Computed values

Crystal, System, Theory, Zero-point correction to the activation barrier (from the adsorbed state) [eV], Zero-point correction to the transition-state energy (relative to the separated reactants) [eV], Zero-point correction to the adsorption energy before reaction [eV], Zero-point correction to the reaction energy (from the separated reactants to the separated products) [eV]
α-cristobalite SiO2(101) surface with 4.9 single silanol groups/nm², "reaction Zr-O-H* + GaMe3 → Zr-O-GaMe2* + CH4 (next cycle's ligand exchange; following O-H* + ZrCl4 → O-ZrCl3* + HCl and then O-ZrCl3* + H2O → O-ZrCl2(OH)* + HCl and then O-ZrCl2(OH)* + H2O → O-ZrCl(OH)2* + HCl and then O-ZrCl(OH)2* + H2O → O-Zr(OH)3* + HCl; the grafted Zr is bonded to one O and one OH of the surface), 1.63 nm² supercell", r2SCAN+rVV10, -0.06, 0.00, 0.06, 0.09